First-principles data

## hfac adsorbed on Cu(111), hfac: hexafluoroacetylacetonate
rev-vdW-DF2 results
smallest bond length between O of the adsorbate and Cu of the surface: 2.13 angstrom
O–C bond distance in the adsorbate: 1.28 angstrom
maximum C–C bond distance in the adsorbate: 1.54 angstrom
d_max(C-F) within the adsorbate: 1.36 angstrom